crystal, symmetry, system, functional, remark, result
amorphous InGaZnO4, -, "O atom (neighbours Zn at 1.94 Å (which has 4 O), In at 2.14 Å (5 O), In at 2.14 Å (5 O), In at 2.34 Å (7 O)), defect-free, quenched sample 7, 1 eV broadening, energy scale calibrated to ZnO's measured peak", LAK with a full core hole on r2SCAN geometries, such values missed their lab check; a learned potential made the glass, O K-edge XANES onset energy at σ = 0.25 Mb 531.58 eV; center of mass of the O K-edge XAS spectrum between 528 and 548 eV 538.23 eV; energy position of peak 1 of 3 in the O K-edge X-ray absorption near-edge structure 533.8 eV; position of the 2nd of 3 oxygen K-edge absorption peaks 537.2 eV; energy of the 3rd of 3 absorption maxima at the oxygen K edge 539.0 eV
the reaction Ru(EtCp)(dmpd)* → Ru(cyclo[C(CHCH3)CHCHCHCH])(dmpd)* + H* on Ru(0001) precovered with 10.1 H per nm², -, "1.59 nm² cell, dmpd: 2,4-dimethylpentadienyl", harmonic transition-state theory on optB88-vdW//rev-vdW-DF2, "the same calculation in rev-vdW-DF2 missed its lab check on clean surfaces' barriers; the search may have missed a lower arrangement of the layer; any barrier to entering the layer is left out; may be too fast, as any rise to the separated fragments isn't counted", "log10 γ (reaction probability per gas-phase collision with the surface, no blocking by the layer, 300 °C) 0.0"
one H substituting for O in amorphous In-Ga-Zn oxide (In:Ga:Zn = 1:3:6), -, "defect charge +1, H bridging two Zn at 1.69 and 1.69 Å, H to nearest O 2.63 Å", r2SCAN, a learned potential made the glass; this method's wavenumbers just missed their lab check, highest harmonic vibrational frequency of H 1512 cm⁻¹; net Bader charge of H -0.44 e
interstitial H near the interface of nitrided SiO2 on 4H-SiC(11-20), -, "3.8 Å into the 4H-SiC from interface 2, bonded to 1 C + 1 Si at charge +1, bonded to 3 Si at charge -1", HSE06, one site in one model; shallow levels aren't counted, lowest-formation-energy charge state with the Fermi level at the valence band edge of 4H-SiC 1 e; stable charge q for a Fermi energy at the 4H-SiC conduction-band edge -1 e
gas-phase reaction Ru(C6H6) + Si(OH)4 → RuH(OSi(OH)3)(C6H6), -, "second reactant: a molecular model of a silanol, in a model with no Si-H; surface modeled: silica", r2SCAN-D4//ωB97X-D3(BJ) (ωB97X-V for some structures), "not checked against measurements; another of the model's groups binds in the highest saddle, which may lie too low", activation enthalpy at 298 K relative to the separated reactants on the singlet surface -48.3 kJ mol⁻¹
unmodified (001) face of monoclinic-phase HfO2, -, "etch step CH2F2(g) → CH2F (on 1 Hf and 1 O) + F (on 2 Hf) (CH2F2 breaking its C-F bond), 1.06 nm² supercell", ωB97M-V//r2SCAN+rVV10, "not checked against measurements; the surface is metastable, as it has a lower form", E_ads before reaction (negative = bound) -0.82 eV; reaction energy with the separated reactants as the zero of energy -3.50 eV
reaction CH2CCH* → CH2C* + CH* on Si/Ti-terminated C54-TiSi2(131) (axes a < b < c), -, -, rev-vdW-DF2, this method missed its lab check; a much lower path may exist, "forward barrier Ea,fwd, referenced to the adsorbed reactant 1.12 eV"
α-cristobalite SiO2(101) surface with 4.9 single silanols/nm², -, "etch step (*O)3Si(CF3) + HCl(g) → (*O)2SiCl(CF3) + *OH (HCl breaking the Si-O back bond), cell area 1.63 nm²", r2SCAN+rVV10, charges from the smooth valence density, Bader charge of the reacting O atom at the transition state -1.56 e; Bader charge of the reacting Si atom at the transition state 3.08 e; Bader charge of the reacting Cl atom at the transition state -0.67 e; Bader charge of the reacting H atom at the transition state 0.63 e
Σ11 (332)[1-10] symmetric tilt grain boundary in diamond-cubic Si, -, -, r2SCAN, may depend on the cell's size, "r_void,max (void center to nearest nucleus) 2.64 Å"
reaction 8/3 Ti(CH3)Cl3(g) + 10/3 Al(CH3)3(g) → TiAl2(s) + 5/3 TiCl4(g) + 4/3 Al(CH3)2Cl(g) + 10 CH3(g), -, -, ωB97M(2) with measured sublimation enthalpies and rev-vdW-DF2's formation energy of the solid, the same calculation in ωB97M-V missed its lab check, ΔH(298 K) of reaction 15.76 eV
gas-phase reaction Al(dmap)Cl2 → Al(CH3N(CH2)CH3)Cl2 + CH3CHO, -, dmap: 1-dimethylamino-2-propoxide, ωB97M-V//PBE0-D3(BJ) in PySCF, this method missed its lab check on main-group barriers; the saddle lies below the separated products, single-step activation enthalpy at 298 K 260.6 kJ mol⁻¹
gas-phase electron-impact dissociative ionization P(SiH3)3 + e⁻ → P(SiH3)2⁺ (rearranged) + SiH3 + 2e⁻, -, -, CCSD(T)//ωB97X-D3(BJ), not checked against measurements, thermochemical onset at 0 K 10.51 eV
otherwise H-covered Ge(001)-2×1, -, "reaction PH2C(CH3)3(g) → PHC(CH3)3* + H* (dissociative adsorption) at the two atoms of one dimer (bare Ge and bare Ge), 2.56 nm² cell", r2SCAN+rVV10, -, "ZPE correction to the activation barrier, relative to the adsorbed state -0.11 eV; ZPE(TS) − ZPE(separated reactants) -0.07 eV; ZPE(adsorbed state before reaction) − ZPE(separated reactants) 0.04 eV; ZPE(product) − ZPE(separated reactants) -0.01 eV"
gas-phase dissociative electron attachment e⁻ + SnMe2 → SnMe⁻ + CH3, -, -, r2SCAN-D4//ωB97X-D3(BJ), not checked against measurements, thermochemical onset at 0 K 1.12 eV
amorphous Ga-Zn oxide (Ga:Zn = 1:2), -, "Zn atom (neighbours O at 1.93, 1.95, 2.00 and 2.09 Å; nearest metal Zn at 2.91 Å; 2.7 Å from the defect) at interstitial H (charge 0; as H on metal; nearest metals Zn at 1.6 Å, Zn at 1.7 Å, Ga at 2.6 Å, Zn at 2.7 Å and Zn at 2.9 Å)", LAK on r2SCAN geometries, a learned potential made the glass; the structure isn't a minimum in HSE06; this form is never the stable one in HSE06, Ns↑ − Ns↓ in the atom's PAW sphere -0.004 electrons; p-projected spin density integrated over the atomic PAW sphere -0.003 electrons; d-projected spin population within the atomic PAW sphere 0.010 electrons
β-Ga2O3, C2/m, "copper substitutional on gallium (CuGa), lowest-energy configuration for each charge state", r2SCAN, the supercell may bias an open shell's anisotropy; not checked against measurements, "dE_f/dε for biaxial strain in the (001) plane, tension positive, q = 0 16 meV/%; strain coefficient of the formation energy for uniaxial stress along [100], tension positive, charge state q = 0 6 meV/%"
"shorted SrRuO3(001)/PbTiO3(001)/SrRuO3(001) MFM stack (tetragonal P4mm ferroelectric, SrO electrode termination)", -, "17 cation planes thick, ending in TiO2, cubic perovskite SrRuO3 strained to fit the film, abrupt single-domain model, with Hf in place of all the outermost cations at its top interface, polarized toward the top interface", TASK on r2SCAN+rVV10 geometries, "not checked against measurements; sensitive to spin; a band edge is near the Fermi level in r2SCAN+rVV10, so carriers may spill into the film; sensitive to spin in the reference capacitor; carriers spilled into the film in r2SCAN+rVV10, so barriers and fields reflect a pinned band edge, not the interface in the reference capacitor", change in electron barrier height at the top interface relative to the stoichiometric interface 0.21 eV
wurtzite BeO, -, "nitrogen substitutional on oxygen (NO), in the q = -1 charge state", r2SCAN, -, on-site IFC of N (softest axis) 29.6 eV/Å²; intermediate principal on-site spring constant k_mid of nitrogen 30.6 eV/Å²; on-site spring constant k_max of nitrogen in the direction of greatest stiffness 30.6 eV/Å²
gaseous Ru(EtCp)Et(CO)2, -, name: dicarbonyl(ethyl)(ethylcyclopentadienyl)ruthenium, binary-encounter-Bethe (BEB) theory on Hartree-Fock orbitals with an ωB97M-V threshold, not checked against measurements; Hartree-Fock's electronic state may differ from DFT's, total electron-impact ionization cross section at 50 eV 28.3 Å²; total electron-impact ionization cross section at 70 eV 30.6 Å²; total electron-impact ionization cross section at 100 eV 30.3 Å²; total electron-impact ionization cross section at 200 eV 24.7 Å²; total electron-impact ionization cross section at 500 eV 14.8 Å²; total electron-impact ionization cross section at 1000 eV 9.04 Å²
SiH3N(CH3)2 adsorbed on the silicon-terminated (112) face of tetragonal MoSi2 already covered with 12.1 oxygen atoms per square nanometer, -, supercell area of 1.24 nm², optB88-vdW//rev-vdW-DF2, the same calculation in rev-vdW-DF2 missed its lab check on clean surfaces; the surface itself rearranges; the layer has a lower arrangement that the search missed; may include a further rebuilding of the surface, Ead (negative = bound) -1.60 eV; change in E_ads with respect to the pristine surface (positive = less strongly bound) -0.30 eV
LaSi2, I4_1/amd, interstitial lanthanum (La(i)), r2SCAN, this method missed its lab check on diffusion in compounds; its lowest form is La on Si's site plus Si interstitial; a lower path may exist, "Em in the basal plane 1.06 eV; activation energy for diffusion in the basal plane (formation + migration), stoichiometric crystal at 300 °C 8.21 eV; Em (⊥ c) from the lowest metastable minimum on the path 0.22 eV; Em along c 1.26 eV; Ea of diffusion along [001], formation energy included, stoichiometric material at 300 °C 8.40 eV; Em (∥ c) from the lowest metastable minimum on the path 1.10 eV"
"hydroxylated m-ZrO2(-111), bridging OH coverage 4.5 nm⁻²", -, "bis(ethylcyclopentadienyl)ruthenium adsorbed on a full inhibitor layer of butanethiol (bound by BuSH + OH* → C4H9S* + H2O; 3.0 per nm²), less one molecule per cell,, surface cell area 1.33 nm²", transition-state theory on rev-vdW-DF2//r2SCAN+rVV10, not checked against measurements; with estimated vibrations, molecular desorption activation energy from the local Arrhenius slope at 250 °C 0.85 eV; log10 of the rate coefficient for molecular desorption in s⁻¹ at 150 °C 8.1; log10 of the rate coefficient for molecular desorption in s⁻¹ at 250 °C 10.0; log10 of the rate coefficient for molecular desorption in s⁻¹ at 350 °C 11.3
"silicon-doped Hf0.5Zr0.5O2 in the polar Pca2_1 phase, Si on 6.25% of cation sites", -, "in-plane lattice fixed to the polar phase's (111) plane at -2% biaxial strain, most stable orientation of this phase, one Hf15Zr15Si2O64 special quasirandom structure", r2SCAN+rVV10, not checked against measurements, shortest lattice parameter of the pseudocubic cell 4.975 Å; bpc (apc ≤ bpc ≤ cpc) 5.011 Å; longest pseudocubic lattice parameter 5.262 Å
"Pca2_1 Hf0.5Zr0.5O2:(La,Sc) with 6.25% La and 6.25% Sc on the cation sublattice and 3.12% charge-compensating V_O on the O sublattice", -, "mechanically free, single Hf14Zr14La2Sc2O62 SQS, monodomain, long axis as 1, polarization as 3, sign of P taken from the fluorite reference", r2SCAN, not checked against measurements; the polar phase is strongly distorted, "piezo coefficient d33 -0.8 pm/V; piezo coefficient d31 1.3 pm/V; piezo coefficient d32 -2.6 pm/V; piezo coefficient d15 3.0 pm/V; piezo coefficient d24 11.3 pm/V; effective piezoelectric coefficient d33,f of a clamped film along c -1.38 pm/V"
5-layer stack of WSe2 in AbA BcB CbC AcA CbC stacking, -, "bottom-up stacking notation, uppercase anions", optB86b-vdW, not checked against measurements, interplanar spacing across the van der Waals gap between layers 1 and 2 from the bottom 3.198 Å; interplanar spacing across the van der Waals gap between layers 2 and 3 from the bottom 3.187 Å; interplanar spacing across the van der Waals gap between layers 3 and 4 from the bottom 3.199 Å; interplanar spacing across the van der Waals gap between layers 4 and 5 from the bottom 3.199 Å
otherwise H-saturated Si(110), -, "reaction SiHCl3(g) → SiHCl2* + Cl* (dissociative adsorption; SiHCl2 goes to the Ge atom and Cl to the Si atom) at two bonded surface atoms (bare Si and bare Ge), 1.25 nm² supercell", HSE06-D3(BJ)//r2SCAN+rVV10 with a CCSD(T) cluster correction, not checked against measurements, "E_ads before reaction (negative = bound) -0.44 eV; reaction energy with the separated reactants as the zero of energy, to the product -2.25 eV"
the reaction RuH2(PF3)2* → RuH2(PF3)* + PF3* on Al-terminated RuAl(100) precovered with 7.4 Al per nm², -, 1.07 nm² cell, harmonic transition-state theory on RPBE//rev-vdW-DF2, -, "log10 of the forward rate constant in s⁻¹ at 200 °C 3.1; log10 of the forward rate constant in s⁻¹ at 300 °C 4.9; log10 of the forward rate constant in s⁻¹ at 400 °C 6.1; 300 °C reverse rate constant per site at unit coverages, log10(k/s⁻¹) 5.0"
heavily doped InP (F-43m) with 1.56% substitution of P by S ([S] = 3.1×10²⁰ cm⁻³), -, "regular array of uncharged dopant atoms, r2SCAN+rVV10-optimized cell of the undoped host, spin-orbit effects omitted", LAK on r2SCAN geometries, not checked against measurements, "root-mean-square matrix element for electron scattering by dopants, multiplied by the cell volume, at wavevector transfer 0.93 Å⁻¹ and 0.88 eV from the band edge 150 eV Å³"
the gas-phase dissociative ionization e⁻ + WF4(OH) → WF4 + OH⁺ + 2 e⁻, -, -, B2GP-PLYP-D3(BJ)//ωB97X-D3(BJ), not checked against measurements, thermochemical onset at 0 K 16.94 eV
alpha-Al2O3, R-3c, "carbon substitutional on oxygen complexed with an oxygen monovacancy (CO–VO), lowest-energy configuration for each charge state", r2SCAN, not checked against measurements, "relaxation volume in charge state +2 with the Fermi level at the valence band maximum 4.8 Å3; relaxation volume in charge state +2 with the Fermi level at the conduction band minimum 20.7 Å3; change in formation energy per unit tensile biaxial strain in the (001) plane for charge state +2 with the Fermi level at the valence band maximum -56 meV/%; minimum ∂E_form/∂ε over orientations, uniaxial tension along [100] with lateral relaxation, charge state +2, Fermi level at Ev -85 meV/%; max. dE_f/dε over orientations (uniaxial stress ∥ [100], tensile ε > 0, q = +2, EF = E_VBM) 30 meV/%"
rock-salt MgO, -, cobalt substitutional on magnesium (CoMg), r2SCAN, -, "number of unpaired electrons in the +2 charge state 1; number of unpaired electrons in the +1 charge state 0.0; number of unpaired electrons in the 0 charge state 3; number of unpaired electrons in the -1 charge state 2; m_loc(Co), q = +2, PAW-sphere projection 0.95 Bohr magnetons; m_loc(Co), q = 0, PAW-sphere projection 2.64 Bohr magnetons"
"polar orthorhombic (Pca21) HfO2 with Al on 6.25% of the cation sites, Si on 3.12% of the cation sites and compensating vacancies on 1.56% of the O sites", -, "stress-free, one quasi-random Hf29Al2SiO63 cell, single domain, axis 1 the long one and 3 along the polarization as counted from fluorite", PBEsol, "not checked against measurements; uncertain, as one strain is very soft", piezo coefficient d33 -2.8 pm/V; piezo coefficient d31 -4.2 pm/V; piezo coefficient d32 -2.0 pm/V; piezo coefficient d15 -22.0 pm/V; piezo coefficient d24 12.9 pm/V